Computed values

GeSiN2O (001) (#4), 4.8 Å thick film by MACE-MPA-0+D3(BJ) (machine-learned potential) → surface energy per unit area 1.6 J m⁻²
Ga3Al2InN6 (#157) by SevenNet-0+D3(BJ) (machine-learned potential) → Hill shear modulus 89.94 GPa, Young's modulus (Voigt–Reuss–Hill average) 231.9 GPa, ω_max(Γ) of the simulation cell 730.5 cm^-1, enthalpy of mixing ΔH_mix from the P3m1 end members GaAlN2 and GaInN2 -19.62 meV per atom, Hill-averaged Poisson ratio 0.289, Vickers hardness HV from an empirical formula 13.58 GPa
ordered Al0.6Ga0.4As0.6Sb0.4 (#160) by PBE → enthalpy of formation -0.3 eV atom⁻¹
VAg3 (Pm-3m), (111) surface, 4.8 Å film by PBE → magnetic moment per atom 0.9 Bohr magnetons per atom